First-principles data

Compound	Symmetry	Functional	Result
Ca2O5S	C2/m, No. 12	DFT-r2SCAN	calculated VBM–CBM gap 4.0 eV
AlGa5Zn	P4/mmm, No. 123	DFT-r2SCAN	imaginary dielectric function ε2 (interband only) at 3 eV 7.7; imaginary dielectric function ε2 (interband only) at 5 eV 1.5
Ga3Au4YSr2	P-4m2, No. 115	DFT-r2SCAN	V/N 23 Å3/atom
Ga5FeLa3	P-62m, No. 189	DFT-r2SCAN	La 5d PDOS at EF (states/eV/La atom) 0.59; La 4f PDOS at EF (states/eV/La atom) 0.065; Fe 3d PDOS at EF (states/eV/Fe atom) 0.67; Ga 4s PDOS at EF (states/eV/Ga atom) 0.024; Ga 4p PDOS at EF (states/eV/Ga atom) 0.27